{"compound": "Ga3AlAs3Sb", "space_group": "R3m", "system": "Se-on-As substitution (SeAs) (site 2 of 3), 1/12 substitution", "method": "DFT (r2SCAN)", "remark": "doubtful", "energy of substitution [eV]": 0.43}